* film of Au(111) on AlF$_3$(10$\bar{1}$0) (rhombohedral trifluoride type): r²SCAN+rVV10 spacing 2.84 Å
* Rh(111) on TiO2-ended SrTiO3(001) (cubic perovskite structure): r²SCAN+rVV10 spacing 2.10 Å
* Fe(110) on ZnGa2O4(001) (spinel structure): r²SCAN+rVV10 spacing 1.61 Å
* film of Ti(0001) on Sr-ended SrSnO$_3$(010) (orthorhombic perovskite type): r²SCAN+rVV10 spacing 2.35 Å